DFT (r2SCAN) run on monoclinic TiMoGe4 (space group C2/m, #12) finished: ⟨d_NN⟩ (Ti site, 10-fold coordination) = 2.753 Å
DFT (r2SCAN) run on monoclinic ZrTaTiSi6 (space group P2, #3) finished: ⟨d_NN⟩ (Ti site, 10-fold coordination) = 2.715 Å
DFT (r2SCAN) run on monoclinic VTiGe4 (space group C2/m, #12) finished: ⟨d_NN⟩ (Ti site, 10-fold coordination) = 2.757 Å